Calculated properties

* zinc-blende cadmium telluride in #216, (H_i–H_i) defect complex, charge 0, D2d symmetry, local vibrational mode: the highest of 5, mainly a stretch of H-H: r²SCAN anharmonic fundamental wavenumber (along this mode alone) 3994 cm-1, anharmonic first-overtone wavenumber 7720 cm-1, anharmonic fundamental wavenumber (with D in place of both H) 2880 cm-1, anharmonic H/D wavenumber ratio 1.387, anharmonic change of the wavenumber (from the harmonic one) -6.0 %
* zinc-blende gallium(III) phosphide, (V_P–H_i) defect complex, charge +2, C3v symmetry, local vibrational mode: the highest of 2, mainly a stretch of Ga-H: r²SCAN (remark: the neighbours' giving way would lower it by roughly 1%) anharmonic fundamental wavenumber (along this mode alone) 1445 cm-1, anharmonic first-overtone wavenumber 2786 cm-1, anharmonic fundamental wavenumber (with D in place of H) 1050 cm-1, anharmonic H/D wavenumber ratio 1.376, anharmonic change of the wavenumber (from the harmonic one) -6.8 %